DFT results

compound & functional & conduction-band offset (Hg$_{0.4375}$Mg$_{0.5625}$S$_{0.9375}$Se$_{0.0625}$ minus Hg$_{0.625}$Zn$_{0.375}$S$_{0.3125}$Se$_{0.6875}$) [eV] & valence-band offset (Hg$_{0.625}$Zn$_{0.375}$S$_{0.3125}$Se$_{0.6875}$ minus Hg$_{0.4375}$Mg$_{0.5625}$S$_{0.9375}$Se$_{0.0625}$) [eV] & theoretical energy gap of Hg$_{0.625}$Zn$_{0.375}$S$_{0.3125}$Se$_{0.6875}$ [eV] & theoretical energy gap of Hg$_{0.4375}$Mg$_{0.5625}$S$_{0.9375}$Se$_{0.0625}$ [eV] \\
\hline
Hg0.625Zn0.375S0.3125Se0.6875/Hg0.4375Mg0.5625S0.9375Se0.0625 on InP(001) & HSE06 with spin–orbit coupling & 0.716 & 0.642 & 0.723 & 2.081 \\